Computed values

| Formula | Space group | System | Functional | Calculated band gap [eV] |
|---|---|---|---|---|
| Pd₄GeTi | P6̄m2, #187 | at 9 GPa | AM05 | 0.0 |
| CuAu-ordered GaAlN2 | P-4m2 | -3% uniaxial strain along [001] | HSE06@PBE | 4.1 |